First-principles data

| Compound | Symmetry | System | Functional | Volume [Å³ per atom] |
|---|---|---|---|---|
| Al6Ge5 | R-3c | - | r2SCAN+rVV10 | 20 |
| Ba8Zn7Pt(CO3)8F16 | P-6 | no spin | r²SCAN | 13 |